r²SCAN gives trigonal Sn2Ru3Sc (space group P-3m1) an occupied Ru d-state mismatch relative to palladium of 0.39 eV.